First-principles data

crystal  case  theory  remark  E_bind (> 0 if bound) relative to interstitial H 4.7 Å into amorphous InGaZnO₄, EF at VBM (a-InGaZnO₄) [eV]  binding energy relative to interstitial H 4.7 Å into amorphous InGaZnO₄, bound positive, midgap Fermi level of amorphous InGaZnO₄ [eV]  binding energy of H relative to interstitial H at 4.7 Å into the amorphous InGaZnO₄, positive for bound, EF at the a-InGaZnO₄ CBM [eV]
Fe_Ga with added H near the a-Al₂O₃/a-InGaZnO₄ interface  2.3 Å into the amorphous InGaZnO4 from interface 1  hybrid DFT (HSE06)  one site in one model; includes a wider rearrangement of the stack; not checked against measurements  -0.32  0.28  0.28